[vdW-DF2] Zr3O in No. 182, Br-on-O substitution, 1 in 6: substitution energy E_sub = 6.44 eV
[GGA-PBEsol] Ir5Co in No. 6: calculated E_g = 0.00 eV